transition-state theory on r²SCAN+rVV10 gives a single adatom of W on the Cu(100) substrate capped with one pseudomorphic Zn layer (remark: not checked against measurements; the adatom is metastable, as it's lower once it enters or rearranges the surface; functionals disagree on its spin; the added element's arrangement is assumed; the prefactor is assumed, and may be tenfold off; only a scale, as the barrier is under 3 kT) an exchange frequency per pathway with a surface atom at 250 °C of 2.1e+11 s⁻¹ and an exchange frequency per pathway with a surface atom at 400 °C of 3.5e+11 s⁻¹.
r2SCAN predicts that a Ga atom (neighbours O at 1.85, 1.86 and 1.87 Å; H at 1.57 Å; nearest metal Ga at 3.03 Å; 1.57 Å from the defect) at interstitial H (charge -1; as H on metal; nearest metals Ga at 1.6 Å, Ga at 2.4 Å, Zn at 2.4 Å, Ga at 2.8 Å and Zn at 2.9 Å) in non-crystalline In–Ga–Zn oxide with [In]:[Ga]:[Zn] = 1:3:2 (remark: such values missed their lab check; a learned potential made the glass; usually not the lowest form at this charge; includes a lasting rearrangement of the glass) has a ⁷¹Ga C_Q of -18.4 MHz and an asymmetry parameter of the nuclear quadrupole interaction of 0.63.
r2SCAN gives an O atom (bonded to 1 Ga and 2 Zn; 3.79 Å from the defect) at interstitial H (charge -1; as a hydroxyl; nearest metals Zn at 2.4 Å, Zn at 2.5 Å, Ga at 2.5 Å, Ga at 2.8 Å and In at 3.2 Å) in amorphous In-Ga-Zn oxide (In:Ga:Zn = 1:1:4) (remark: not checked against measurements; a learned potential made the glass; it may ionize in a larger cell; metals trap two of the electrons, and in HSE06 such forms are almost never as stable as charge +1; includes a lasting rearrangement of the glass; without the cell's charged background, about 0.2 eV higher per unit of positive charge; with the core hole its sign may differ) an initial-state O 1s core-level shift (CLS) from the mean O binding energy in the defect-free film of -0.87 eV and a defect-induced initial-state shift in the O 1s binding energy of the same atom of -0.57 eV.
HSE06 (partly with r²SCAN force constants) + T-matrix and Boltzmann transport predicts that F on O's site in monoclinic ZrO2 [P21/c] (threefold O site, charge +1, no free-carrier scattering, 1e20 defects/cm³, averaged over directions) (remark: the same calculation in r2SCAN missed its lab check on dopants that give free carriers; the defect's scattering is probably a little low; the host's anharmonic force constants fit less well than usual) has a relative lowering of the 300 K lattice thermal conductivity of 3.0 % and an additional thermal resistivity at 300 K of 2.8 m K/kW.